Simulation summary

DFT (PBEsol) predicts that Ir2Ni3 [I4/mmm] has a cell volume per atom of 12.0 A^3/atom. DFT-LDA predicts that CdSr2MoO5 [Immm] has a cell volume per atom of 15.2 A^3/atom. SevenNet-0 (machine-learned potential) predicts that RuPt6Ni [P4/mmm] has a cell volume per atom of 14.9 A^3/atom. rev-vdW-DF2 gives LuSI [R-3m] a cell volume per atom of 29.7 A^3/atom. PET-OMat-S (machine-learned potential) predicts that W2MoNi [Fm-3m] has a cell volume per atom of 14.9 A^3/atom. vdW-DF2 predicts that VMo8 [I4/mmm] has a cell volume per atom of 16.5 A^3/atom. DFT (PBEsol) gives RuNi2Al3 [P-3m1] a cell volume per atom of 12.3 A^3/atom. rev-vdW-DF2 gives ordered GaI0.5Br0.5 [C2/m] a cell volume per atom of 34.9 A^3/atom. r2SCAN+D4 gives K3Na2AuO2Te [P-4m2] ((001) in-plane biaxial strain of -1%) a cell volume per atom of 26.1 A^3/atom. vdW-DF2 gives Zr6CN5 [C2/m] a cell volume per atom of 13.1 A^3/atom. BEEF-vdW predicts that Cd5Hg3S8 [P3m1] (P3m1 order with 38% unlike pairs) has a cell volume per atom of 27.1 A^3/atom. AM05 predicts that Ba2CN2H2 [P-3m1] has a cell volume per atom of 20.3 A^3/atom.